Computed values

We ran PBEsol on Hg3Be3Se4Te2 in P3m1 (remark: doubtful: differences from other cells or methods may come from unequal k-meshes, smearings or other settings; without LO-TO splitting) and found that its highest phonon wavenumber at q = 0 (without LO–TO splitting) is 537 cm^-1.